Computed values

r2SCAN with HSE06 band edges gives F on O's site in Sr3MoO6 in P21/c (site 4e at 0.4 0.24 0.06, in the growth that favours it most) (remark: further charges may be stable) a defect formation energy ΔH_D,q (q = +1, E_F = E_V) of -2.85 eV and a defect formation energy ΔH_D,q (q = 0, E_F = E_V) of 0.07 eV.